First-principles data

Within r2SCAN, the (100) surface of Sc4AsS2 (space group Cmcm) (ending in Sc4AsS2 over Sc4AsS2) is found to have an outer atoms move out from slab middle (Sc) of -0.17 Å, an outer atoms move out from slab middle (As) of 0.05 Å and an outer atoms move out from slab middle (S) of 0.06 Å. Within r²SCAN+rVV10, the (101) surface plane of Au1 Ba4 Ga1 (space group P4/mmm, tetragonal) (terminated by 2 Ba, with AuGa beneath) is found to have a work function of 2.47 eV. Within r2SCAN, the point defect v_Al^{×} in Al5 Co6 Fe1 (space group Cmmm, orthorhombic) (Wyckoff position 4i (0, 0.33, 0), Al-rich limit) (remark: ends as Co on Al's site beside a vacancy of Co) is found to have a unrelaxed formation energy of 4.20 eV and a change of net moment of 3.5 μB. The (001) surface plane of Au1 Ga2 Ti1 (space group P4/mmm, tetragonal) (terminated by half a plane of Ga, with TiAu beneath) was studied in r2SCAN, where its surface energy equals 1.58 J/m². Within r²SCAN with HSE06 band edges, the point defect v_O in lithium orthoniobate (space group P2/c, monoclinic) (4g (0.26, 0.14, 0.02)) is found to have a transition level above valence band (+2/+1) of 3.82 eV and a transition level below conduction band (+2/+1) of 1.66 eV. Within r2SCAN, Ge and Pd on each other's sites in Ge1 Pd1 Y1 (space group Imm2, orthorhombic) (charge: 0) is found to have an energy to exchange two nearby atoms of 1.44 eV. Within r2SCAN, the (101) surface plane of O5 Ti4 (space group I4/m, tetragonal) (O-terminated, with Ti beneath) is found to have an outer atoms move out from slab middle (O) of -0.07 Å. The (112) surface plane of Ag2 La1 Si2 (space group I4/mmm, tetragonal) (Si-terminated, with LaAg2 beneath) was studied in r2SCAN, where its tensile surface stress averaged over directions equals 0.8 N/m. The point defect v_Mg in ilmenite-type magnesium metagermanate (space group R-3, rhombohedral) was studied in HSE06 (remark: further charges may be stable), where its transition level above valence band (-1/-2) equals 1.65 eV and its transition level below conduction band (-1/-2) equals 4.28 eV. The point defect K_Ba in Ba5 O6 Sr1 (space group C2/m, monoclinic) (4g (0, 0.34, 0)) was studied in r²SCAN with HSE06 band edges (remark: further charges may be stable), where its emission width at 300 K (electron capture at charge 0) equals 0.47 eV. The point defect Li_Sr in antiperovskite Sr3GeO (space group Pnma, orthorhombic) (Wyckoff 8d, x = 0.22, y = 0.03, z = 0.72) was studied in HSE06, where its transition level above valence band (0/-1) equals 0.00 eV and its transition level below conduction band (0/-1) equals 0.73 eV. Within HSE06, Co on Ge's site in BaGe2O5 (space group Cmce) (site 8f at 0 0.17 0.82) is found to have a transition level above valence band (+1/0) of 0.40 eV, a transition level below conduction band (+1/0) of 3.51 eV, a transition level above valence band (0/-1) of 1.51 eV, a transition level below conduction band (0/-1) of 2.40 eV, a transition level above valence band (-1/-2) of 3.17 eV and a transition level below conduction band (-1/-2) of 0.74 eV.